{"formula": "defect complex V_O + 2 F near the heterointerface of a monoclinic HfO₂(001) film on amorphous SiO₂", "case": "1.5 Å from interface 1 in m-HfO₂", "xc": "r²SCAN", "remark": "one site in one model; a lower state of another sort isn't counted; not checked against measurements", "binding energy (positive if bound) relative to 2 free F atoms (Fermi level at the VBM of monoclinic HfO2) [eV]": 7.00, "binding energy (positive if bound) relative to 2 free F atoms (Fermi level at mid-gap of monoclinic HfO2) [eV]": 11.58}
{"formula": "O vacancy with added 2 F near the interface of SiO2 on Si(001) (model 3)", "case": "z = 0.3 Å into Si, with z = 0 at interface 1", "xc": "HISS", "remark": "one site in one model; includes a wider rearrangement of the stack; not checked against measurements", "energy required to remove 2 F as free atoms, with the charge staying at 0 [eV]": 9.71, "binding energy relative to 2 free F atoms (positive if bound), Fermi level at the VBM of Si [eV]": 9.71, "binding energy of 2 F atoms with respect to free atoms, positive for bound, Fermi level at the middle of the Si band gap [eV]": 9.71, "E_bind (positive = bound) referenced to 2 F atoms in vacuum, E_F = E_C of Si [eV]": 9.71}
{"formula": "O vacancy decorated with 2 F atoms in the interfacial region of SiO₂ on the polar faces of GaN", "case": "a-SiO₂/GaN(0001̄) N-face, interface 2, 1.4 Å into the a-SiO₂", "xc": "r²SCAN", "remark": "one site in one model; includes a wider rearrangement of the stack; not checked against measurements", "binding energy of 2 F atoms with respect to free atoms, positive for bound, Fermi level at the GaN valence-band edge [eV]": 6.27, "energy released on binding 2 free F atoms, E_F at mid-gap of GaN [eV]": 8.64}